Calculated properties

According to rev-vdW-DF2, the Mo$_{2}$N(001) slab (β phase, Mo/N termination) with Mo(NH)Cl$_{4}$ adsorbed (remark: some starts fell apart, so it may be short-lived) has a q$_{ads}$ (Bader) of -1.41 e, a work function change upon adsorption at one adsorbate per 1.08 nm² of 1.25 eV and an upper end of the adsorbate's harmonic vibrational spectrum of 3363 cm^-1.
At the r2SCAN+rVV10 on rescaled rev-vdW-DF2 geometries level, outward diffusion of N at the Rh(111) surface (the most weakly bound atom of an adsorbed layer of 5.3 N atoms/nm² (3 per cell), with the others left on the surface, from its most stable site up to 2.15 Å deep to that on the surface) (remark: not checked against measurements; the slab may have a lower magnetic state) shows an overall ΔE‡ (no ZPE correction) of 0.67 eV.
At the harmonic transition-state theory on RPBE//rev-vdW-DF2 level, the reaction Al(CH3CH(CH2)CH3)(EtCp)* → Al(CH3CH(CH2)CH3)* + (EtCp)* on Al-terminated RuAl(100) shows a decadic logarithm of the forward rate coefficient in s⁻¹ at 200 °C of 5.8, a decadic logarithm of the forward rate coefficient in s⁻¹ at 300 °C of 7.1, a decadic logarithm of the forward rate coefficient in s⁻¹ at 400 °C of 8.1 and a base-10 logarithm of the per-site reverse rate constant in s⁻¹ at 300 °C and unit coverages of 5.6.
According to r2SCAN with semicore states, an In atom (bonded to 5 O at 2.12 to 2.20 Å) in InGaZnO$_{4}$ (amorphous) (melt-quench model no. 3, without defects) (remark: such values missed their lab check, which had only other elements; a learned potential made the glass) has a ¹¹⁵In NMR quadrupolar coupling parameter C_Q of 241 MHz.
At the B2GP-PLYP-D3(BJ)//ωB97X-D3(BJ) level, gaseous RuMeF2⁺ (quintet, cation of: difluoro(methyl)ruthenium) (remark: the singlet is spin-contaminated, so the true gap may differ much; a ground state's spin is unsure) shows a ΔE(quintet → singlet) excluding zero-point energy of 0.53 eV.
At the HSE06-D3(BJ)//r2SCAN+rVV10 level, the reaction H* + H* → H2(g) (recombinative desorption) at neighbouring atoms of two dimers in one row (Si-H and Si-H) on H-covered Si(001)-2×1, calculated in a cell of four dimers (cell cross-section 1.18 nm² parallel to the surface) (remark: r2SCAN+rVV10 missed its lab check on barriers) shows a forward reaction barrier, E$_{a}$,fwd of 2.32 eV, a reverse activation energy from the adsorbed products of 0.06 eV and an overall activation energy, largest rise from any state to a later one, with desorption included of 2.33 eV.
At the DFT-HSE06 level, interstitial B in bixbyite In2O3 [Ia-3] (remark: a lower state may be missing; this method missed its lab check) shows a highest stable charge q of 3 e and a lower limit of the stable charge states of 0.00 e.
According to RPBE on rescaled r2SCAN geometries, migration of the P interstitial in CuAl$_{2}$ [I4/mcm, #140] (remark: not checked against measurements) has an E$_{m}$ (3D diffusion, without ZPE) of 1.28 eV and an energy barrier to diffusion in 3D with zero-point vibrational energy from r2SCAN of 1.26 eV.